Computed values

[band alignment (HSE06, as a correction to r²SCAN+rVV10)] BiCdO2Br(015) surface in #38, against: water: CBM energy above the H⁺/H₂ level at pH 7 (HSE06) = 0.61 eV, depth of the valence band edge below the water oxidation level at pH 7 with the HSE06 hybrid functional = 1.21 eV, lesser of the available HER and OER overpotentials in neutral water at the HSE06 level = 0.61 eV